Calculated properties

| crystal | space group | theory | result |
|---|---|---|---|
| AmMo2O7F | P2/c | r2SCAN meta-GGA | field gradient Vzz (Mo) 12.5 ×10²¹ V/m²; field gradient's asymmetry (Mo) 0.52; quadrupole coupling size (Mo) 6.67 MHz; highest NQR line (Mo) 1.91 MHz; field gradient Vzz (F) 5.85 ×10²¹ V/m²; field gradient's asymmetry (F) 0.00 |
| CaAsS3 | P21/c, No. 14 | r2SCAN meta-GGA | energy above hull 53 meV/atom; cohesive energy 3.78 eV/atom; density 2.98 g/cm³ |
| CuSeS | P2/m, No. 10 | r2SCAN meta-GGA | plasma frequency 4.67 eV; rms Fermi velocity 5.82 ×10⁵ m/s; resistivity times mean free path 13.4 ×10⁻¹⁶ Ω m²; lowest plasma frequency 4.04 eV; highest plasma frequency 5.26 eV; resistivity times mean free path along best axis 10.8 ×10⁻¹⁶ Ω m² |
| Ca2AlGe | Amm2, No. 38 | r2SCAN meta-GGA | permittivity at 633 nm (ε1) 2.7; permittivity at 633 nm (ε2) 18 |
| Hf2GaBi3 | P-4m2 | r2SCAN meta-GGA | states at the Fermi level per eV per atom of its element (Hf 5d) 0.59; states at the Fermi level per eV per atom of its element (Ga 4s) 0.073; states at the Fermi level per eV per atom of its element (Ga 4p) 0.29; states at the Fermi level per eV per atom of its element (Bi 6s) 0.021; states at the Fermi level per eV per atom of its element (Bi 6p) 0.24 |
| SrScS2F | P4/mmm, No. 123 | r2SCAN meta-GGA | mean electron mass 0.41 electron masses |
| ScZrAu | Cmcm | r2SCAN meta-GGA | quadrupole coupling size (Zr) 42.1 MHz; highest NQR line (Zr) 12.6 MHz |
| Rb4CaCd3F12 | Im-3m, No. 229 | HSE06 hybrid DFT | computed band gap 5.76 eV |
| Sr2CaAl2Sb4 | C2/m, No. 12 | r2SCAN+rVV10 | bulk modulus 39 GPa |
| Na4CuMo3O12 | P-1 | r2SCAN+U | energy of formation -1.97 eV per atom |
| Ca2YGaO | P4/mmm | r2SCAN meta-GGA | mean Bader charge (Ca) 1.29 e; mean Bader charge (Y) 1.51 e; mean Bader charge (Ga) -2.54 e; mean Bader charge (O) -1.56 e |
| NaTlSr2Cl6 | R3 | r2SCAN+rVV10 shifted to the HSE06 gap | refractive index at 589 nm (across c) 1.73; refractive index at 589 nm (along c) 1.71 |
| Ti3CuZn2 | P4/mmm | r2SCAN meta-GGA | field gradient Vzz (Cu) -3.45 ×10²¹ V/m²; field gradient's asymmetry (Cu) 0.00; quadrupole coupling size (Cu) 18.3 MHz; highest NQR line (Cu) 9.17 MHz; field gradient Vzz (Zn) -4.35 ×10²¹ V/m²; field gradient's asymmetry (Zn) 0.00 |
| Ce2Fe17H3 | R-3m, No. 166 | r2SCAN meta-GGA | mean Bader basin volume (Ce) 18.9 Å³; mean Bader basin volume (Fe) 12.8 Å³; mean Bader basin volume (H) 4.6 Å³ |
| Ca2Al | C2/m, No. 12 | r2SCAN meta-GGA | mean Bader charge (Ca) 0.90 e; mean Bader charge (Al) -1.80 e |
| Na3Pa2NpSe6 | C2/m, No. 12 | r2SCAN+rVV10 | energy of formation -1.57 eV per atom |